Simulation summary

formula; case; method; remark; absolute IR intensity A per cell (E ∥ surface, both directions summed) [km/mol]
α-cristobalite SiO2(101) with 4.9 single silanols per nm²; "band of the bend of CH bonded to two C and Ir (mixed with the skeletal bend at CH bonded to two C and Ir; the 2nd highest in wavenumber of 5 such; one mode per cell) at the reacting site after the step O-H* + Ir(MeCp)(chd) → O-Ir(chd)* + MeCpH (chd = 1,3-cyclohexadiene), 1.6 nm² cell"; PBEsol; "not checked against measurements; the product may have lower forms; rough, from few k-points"; 14